Simulation summary

[transition-state theory on ωB97M(2)//PBE0-D3(BJ)] the gas-phase reaction BMe2(NMe2) → BHMe2 + MeN=CH2 (remark: not checked against measurements): log10 of the high-pressure rate constant in s⁻¹ (200 °C) = -14.7, log10 of the high-pressure rate constant in s⁻¹ (300 °C) = -9.8, log10 of the high-pressure rate constant in s⁻¹ (400 °C) = -6.4
[LAK on r²SCAN geometries] amorphous In-Ga oxide (In:Ga = 3:1), O atom (bonded to 3 In; to 4 In without the defect; 3.52 Å from the defect) at interstitial H (charge -1; as H on metal; nearest metals In at 1.9 Å, In at 2.0 Å, Ga at 3.0 Å, In at 3.1 Å and In at 3.4 Å) (remark: such values missed their lab check; a learned potential made the glass; usually not the lowest form at this charge; includes a lasting rearrangement of the glass): quadrupole coupling C_Q of ¹⁷O = -3.26 MHz